First-principles data

HSE06 on r²SCAN+rVV10 geometries predicts that a freestanding (100)-oriented tetragonal Hf0.5Zr0.5O2 (P42/nmc) thin film with a thickness of 8 cation layers (planes indexed in a 3.6 × 3.6 × 5.2 Å lattice, alternating hafnium and zirconium planes, NH replacing oxygen at 1 site(s) per 37 Å² on each face) (remark: not checked against measurements; the bare film is only metastable; it may have no barrier to the lower form; sensitive to the arrangement of H; only metastable) has a change in ionisation energy from the bare film (from the bulk band edge, mean of both faces) of -0.71 eV. one-shot HSE06 on r²SCAN+rVV10 orbitals and geometries gives an isolated slab of 6 cation layers cleaved from bulk Fm-3m fluorite CeO2 parallel to (100) (29 Å² surface cell, 3 HF added to each of the top and bottom faces) (remark: not checked against measurements; some molecules are loosely bound and turn easily; sensitive to the arrangement of H) a change in ionisation energy from the bare film (from the bulk band edge, mean of both faces) of 0.11 eV. one-shot HSE06 on r²SCAN+rVV10 orbitals and geometries predicts that a free-standing (001) film of 6 cation layers cut from α-PbO2-type (Pbcn) GeO2 (indexed on a 4.3 × 5.3 × 4.8 Å cell, 2×1 cell, with 2 HF taken up on each face per 46 Å² cell) (remark: not checked against measurements; sensitive to the arrangement of H) has a change in ionisation energy from the bare film (from the bulk band edge, mean of both faces) of -0.46 eV. r²SCAN+rVV10 predicts that a substrate-free HfO2 film 6 cation layers thick, cut parallel to the (010) plane of the antipolar Pbca crystal (O exchanged for NH on both surfaces at 2 per 50 Å² each, indexed to lattice parameters 10.0, 5.2 and 5.0 Å) (remark: not checked against measurements; the bare film is only metastable; sensitive to the arrangement of H) has a change in ionisation energy from the bare film (from the bulk band edge, mean of both faces) of -1.34 eV. HSE06 on r²SCAN+rVV10 geometries gives a freestanding (010)-oriented ZrO2 thin film 6 cation layers thick, cut from the ferroelectric orthorhombic Pca2_1 phase (polar axis along c, 4 H2O adsorbed on each surface per 27 Å² cell) (remark: not checked against measurements; the bare film is only metastable; some molecules are loosely bound and turn easily; sensitive to the arrangement of H) a change in ionisation energy from the bare film (from the bulk band edge, mean of both faces) of 0.27 eV.